crystal & space group & case & method & result & measured \\
\hline
Mg$_2$Pd$_2$Si & C2/c & - & r2SCAN & volumetric mass density 5.76 g/cm3; formation energy with respect to competing phases 33 meV/atom; cohesive energy (E$_{coh}$) 3.87 eV atom⁻¹; D(E$_F$) 0.31 per eV per atom & - \\
rock-salt BaO & - & NSP calculation & r2SCAN & volumetric mass density 5.98 g/cm3; cohesive energy (E$_{coh}$) 5.20 eV atom⁻¹ & BaO (Fm-3m): cohesive energy = 5.12 eV per atom (atomization enthalpy at 298 K, from measured heats, thermochemical cycle); BaO (rock salt, Fm-3m): density = 5.992 g/cm³ (298 K, X-ray density) \\